At the HSE06 level, rhombohedral Ba2AsI (R-3m) shows a theoretical E_gap of 1.81 eV.
According to r2SCAN, hexagonal cesium magnesium triiodide (CsMgI3) (P63/mmc) has a highest Γ-point phonon frequency without LO–TO splitting of 267 cm^-1, a position of the strongest Raman peak of 114 cm^-1, a dS/dΩ of the strongest Raman line with ω > 50 cm⁻¹ of 234.5 10⁻⁹ per cm and steradian, a Raman efficiency summed over all non-longitudinal modes above 50 cm⁻¹ of 363.5 10⁻⁹ per cm and steradian and an area of the dominant Raman line normalised to that of the whole spectrum of 64 %.
According to HSE06, cubic MoSI (F-43m) has a theoretical lowest direct bandgap of 1.88 eV.
At the r2SCAN level, trigonal Sr4Ni4Ge (P3m1) shows a V/N of 27.8 Å^3/atom.